DFT-HSE06 gives the Ti_Al-Y_Al associate in w-aluminium nitride (charge -1, spin 1, about Cs symmetry, nucleus: Al with 4 N at 1.83 to 1.91 Å, 3.17 Å from the atom with the most spin, mean of 2 alike) (remark: the isotropic part lacks core polarization) a smallest-magnitude principal value of the ²⁷Al hyperfine tensor of 4.32 MHz, an intermediate-magnitude principal component of A(²⁷Al) of 5.07 MHz and a largest-magnitude principal value of the ²⁷Al hyperfine tensor of 6.50 MHz. DFT-HSE06 predicts that Tc_Al in α-aluminium oxide (charge +3, spin 1/2, about C1 symmetry, nucleus: Al with 6 O at 1.81 to 2.08 Å, 3.61 Å from the atom with the most spin) (remark: the isotropic part lacks core polarization) has a smallest-magnitude principal value of the ²⁷Al hyperfine tensor of 3.47 MHz, an intermediate-magnitude principal component of A(²⁷Al) of 3.63 MHz and a largest-magnitude principal value of the ²⁷Al hyperfine tensor of 7.25 MHz.